Calculated properties

DFT (r2SCAN) gives Ca3Au4Cd in Im-3m a formation energy of -0.66 eV/atom.

DFT (PBE) gives ErAuO in R-3m (remark: 4f levels left out) a calculated band gap of 0.99 eV.

the RPA on formation and cohesion (on PBEsol's orbitals) gives CsAlF4 in P-62m a formation energy by the RPA of -3.57 eV per atom and a cohesive energy by the RPA of 4.61 eV per atom.

hybrid DFT (HSE06) predicts that NaNdSe2 in R-3m (remark: 4f levels left out) has a calculated band gap of 2.50 eV.

r2SCAN+U gives KPaUO6 in P4/nmm a volume of 17.1 Å³/atom.

DFT (PBE) predicts that Nb5IrB2 in I4/mcm has a formation energy of -0.49 eV/atom.

hybrid DFT (HSE06) gives Ba2AuH3 in P-3m1 a volume of 22.1 Å³/atom.

DFT (r2SCAN) predicts that La2PtSi3 in Fddd has a formation energy of -1.10 eV/atom.